DFT results

Crystal & Symmetry & Case & Functional & Remark & Mean outward shift of the defect site's first shell of neighbours [Å] & Largest shift of a host atom [Å] \\
\hline
Hf3Zr4VN8 & R-3m & neutral V-on-Zr antisite (site 2 of 2), 32-atom cell & DFT-r2SCAN & - & -0.023 & 0.078 \\
Cr₂N₅Zr₃ & C2/m & neutral vacant zirconium site (site 2 of 2), 30-atom simulation cell & DFT-r2SCAN & - & 0.087 & 0.108 \\
Pt₃RuSi₄Zr₂ & P4̄m2 & neutral vacant platinum site (5-fold site), 30-atom simulation cell & DFT-r2SCAN & - & -0.190 & 0.219 \\
Ga₂In₃N₈Sc₃ & Cm & neutral indium-on-gallium antisite defect (6-fold site), 48-atom simulation cell & DFT-r2SCAN & - & 0.112 & 0.305 \\
MgZn2S2Te & P3m1 & neutral Mg vacancy, 54-atom cell & DFT-r2SCAN & - & -0.041 & 0.147 \\
Al₈CoZr₂ & P4/mmm & neutral vacant aluminum site (site 3 of 3), 33-atom simulation cell & DFT-r2SCAN & - & -0.038 & 0.375 \\
Fe₈GaNbTa₂ & P3m1 & neutral vacant tantalum site (next to 12 Fe, 3 Ga and 1 Nb), 36-atom simulation cell & DFT-PBEsol & doubtful & -0.044 & 0.304 \\
Pb3Se2Te & P2/m & neutral Te vacancy, 24-atom cell & DFT-r2SCAN & - & -0.178 & 0.424 \\
GaPtV₆ & Pm3̄ & neutral vacant vanadium site, 32-atom simulation cell & DFT-r2SCAN & - & -0.011 & 0.100 \\
Eu₂IP & R3̄m & neutral vacant europium site, 28-atom simulation cell & DFT-PBEsol & - & 0.161 & 0.162 \\
AlMoRh₂ & P4/mmm & neutral vacant molybdenum site, 32-atom simulation cell & DFT-r2SCAN & - & -0.011 & 0.033 \\
CuGa₂Sc₂ & C2/m & neutral vacant copper site, 30-atom simulation cell & DFT-r2SCAN & - & -0.001 & 0.137 \\
Bi₄Sb₂SeTe₈ & P3m1 & neutral selenium-on-tellurium antisite defect (site 6 of 8), 45-atom simulation cell & r2SCAN+D3(BJ) & - & -0.071 & 0.072 \\
Cu2MnZrS4 & Fmm2 & neutral Cu-on-Zr antisite, 32-atom cell & DFT-PBEsol & - & -0.155 & 0.169 \\
Ca₃MnNiO₆ & R3̄c & neutral vacant manganese site, 44-atom simulation cell & DFT-r2SCAN & not the ground state & 0.135 & 0.564 \\
AlGaPSb & P3m1 & neutral vacant aluminum site (next to 1 P and 3 Sb), 48-atom simulation cell & DFT-r2SCAN & - & -0.281 & 0.330 \\